Simulation summary

According to PBEsol ΔSCF on r2SCAN+rVV10 geometries, a surface Ge atom (bonded to 3 Ge, and to Ta of the adsorbate; 0.3 Å above the adsorbate-free surface's top heavy atom) beside the adsorbed product of the step Ge-H* + Ta(NMe2)5 → Ge-Ta(NMe2)4* + HNMe2 on Ge(100)-(2×1), with one H on each dimer atom (coverage 0.78 per nm²) (remark: its lab check passed, but had no case like this; a 3p hole stands in for the 3d one; the product may have lower forms) has a Ge 3d5/2 BE (vs. E_vac of the adsorbate-free surface, one-point calibration to experiment) of 33.31 eV and a Ge 3d5/2 BE shift from the substrate signal of -0.39 eV.

At the r2SCAN+rVV10 level, an Al atom (bonded to C and Cl, and to 3 Co of the surface) of intact adsorbed AlMe2Cl on adsorbate-free Co(0001) (adsorbate coverage of 1.19 per nm²) (remark: partly dissociated, with a bond stretched by over 18%; at best metastable, as a reacted form is lower) shows an Al-C bond distance of 1.94 angstrom, an Al-Cl bond distance of 2.38 angstrom, a min. Al-Co bond length (to surface) of 2.38 angstrom, a longest Al–Co bond length to the surface of 2.51 angstrom and a height h above the top non-H atom of the adsorbate-free slab of 2.0 angstrom.

According to PBEsol, the band of the scissor of PH2 bonded to Si (one mode per cell) at the reacting site after the step PH3(g) → PH2* + H* (at the two atoms of one dimer (bare Si and bare Si)) on 2×1 reconstruction of clean Si0.25Ge0.75(001) (lateral cell size 2.5 nm²) (remark: not checked against measurements; the product may have lower forms; rough, from few k-points) has a total in-plane IR intensity per cell (both components added) of 26 km/mol.

At the binary-encounter-Bethe (BEB) theory on G0W0 levels//ωB97X-D3(BJ) level, gaseous Fe(PF3) (name: (trifluorophosphine)iron) (remark: not checked against measurements; a ground state's spin is unsure) shows an electron-impact TICS at 50 eV of 9.51 Å², an electron-impact TICS at 70 eV of 10.5 Å², an electron-impact TICS at 100 eV of 10.8 Å², an electron-impact TICS at 200 eV of 9.60 Å², an electron-impact TICS at 500 eV of 6.33 Å² and an electron-impact TICS at 1000 eV of 4.04 Å².

At the r2SCAN level, an O atom (bonded to 4 In; 2.47 Å from the defect) at interstitial H (charge -1; as H on metal; nearest metals In at 1.7 Å, In at 2.2 Å, In at 2.6 Å, In at 2.8 Å and In at 2.9 Å) in a-In2O3 (remark: such values missed their lab check; a learned potential made the glass; usually not the lowest form at this charge) shows a ¹⁷O C_Q of 1.21 MHz and an EFG asymmetry parameter η of 0.48.

At the r2SCAN level, a regular Ge–Ge linkage near the (001) Ge/GeO2 interface (model #2) (0.0 Å into the Ge from interface 1, total charge +1, reaction: Ge-H-Ge → Ge-Ge + H on a nearby anion) (remark: one path at one site in one model; the products have a lower arrangement; not checked against measurements) shows a reverse barrier of 2.02 eV and a reaction energy, ΔE of -0.72 eV.

According to HSE06, hydrogen in an interstitial position (H_i) in theta-Al2O3 (space group C2/m) (net magnetization 0 μB (q = +1), 1 μB (q = 0)) (remark: one charge is never the lowest (negative U); such barriers missed their lab check, and real ones can be far lower) has a classical barrier for hole capture at charge state 0 (configuration-coordinate diagram) of 0.15 eV.

According to optB88-vdW//rev-vdW-DF2, CH2CH2OH adsorbed on Ru(0001) precovered with 1.3 hfac per nm² (1.59 nm² cell, hfac: hexafluoroacetylacetonate) (remark: the same calculation in rev-vdW-DF2 missed its lab check on clean surfaces; the clean surface's cell may differ in width) has a weakening of adsorption relative to the clean surface (positive if weaker) of -0.46 eV.

At the r2SCAN level, a bismuth substitutional (Bi_Nb) in Nb (space group Im-3m) shows a Bi Bader charge of -0.93 e, a magnetic moment on the Bi atom of 0 μ_B, a relaxation volume ΔV_rel of 6.3 Å³ and a shortest bismuth-niobium distance of 2.98 angstrom.

According to TASK, Al on Hf's site near the interface of monoclinic HfO2(001) on amorphous SiO2 (0.6 Å into the monoclinic HfO2 from interface 2, at a site bonded to 7 O) (remark: one site in one model; the same calculation in HSE06 missed its lab check) has a CTL (0/-1) relative to the m-HfO2 VBM of 0.27 eV.

At the r2SCAN with semicore states level, an O atom (bonded to 1 Ga and 2 Zn at 1.87 to 1.96 Å) in amorphous In-Ga-Zn oxide (In:Ga:Zn = 1:3:6) (defect-free, quenched sample 7) (remark: such values missed their lab check; a learned potential made the glass) shows a ¹⁷O C_Q of 4.94 MHz.

At the PBEsol on HSE06 geometries level, a manganese–scandium defect pair (Mn_Ga–Sc_Ga) in GaN (charge 0, spin 2, about Cs symmetry, nucleus: Mn with 4 N at 1.92 to 2.04 Å, part of the defect and with the most spin) (remark: not checked against measurements) shows a manganese-55 quadrupolar coupling constant of 39.5 MHz.